r2SCAN+rVV10 gives the reaction Mo(cht)(CO)3 → Mo(cht)(CO)2* + CO (Mo(cht)(CO)3 = tricarbonyl(cycloheptatriene)molybdenum) at a full inhibitor layer of bis(dimethylamino)dimethylsilane (bound by SiMe2(NMe2)2 + H* → SiC4H12N* + C2H7N; 2.1 per nm²) on a-SiO₂ with a surface OH coverage of 4.1 per nm² (surface cell area 1.45 nm²) (remark: not checked against measurements; an unconfirmed saddle; one patch of a glass that a learned potential made; other bonds change too; the slab has a lower form) a transition-state energy (relative to the separated reactants) of 1.47 eV, an activation barrier (from the adsorbed state) of 2.31 eV and a shift of the transition-state energy by the inhibitor (inhibited less uninhibited surface, each at its best site) of 0.79 eV.